Calculated properties

crystal; symmetry; case; functional; remark; highest Γ-point phonon frequency [cm-1]
LaPdGa₂Al₄; #123; -; PET-MAD-S 1.6 (machine-learned potential); without LO-TO splitting; 331
Ba₂Ga₂O₅; #12; -; DFT-PBEsol; without LO-TO splitting; 632
BaCaZnBi₂; #36; +0.5% biaxial strain in the (001) plane; DFT-PBEsol; without LO-TO splitting; 215
HCdOF; #62; -; SevenNet-l3i5 (machine-learned potential); without LO-TO splitting; 3469